a Ga vacancy with added 2 H near the interface of amorphous SiO2 on amorphous InGaZnO4, 2.6 Å into the amorphous InGaZnO4 from interface 1 by HISS (remark: one site in one model; not checked against measurements) -> −ΔE for the capture of 2 free H atoms, with q = 0 before and after capture 9.33 eV